Calculated properties

CrIr in P4/mmm, (101) surface plane, t_film = 6.4 Å by WC (remark: doubtful: it includes the strain energy of another functional's geometry) => surface energy σ 2.77 J/m2